DFT results

Compound & Symmetry & experimental value & Method & Remark & B$_{0}$ [GPa] \\
\hline
scheelite-type PbWO4 & I41/a & bulk modulus 67 GPa & r²SCAN+D3 & D3 may have made this false & 77 \\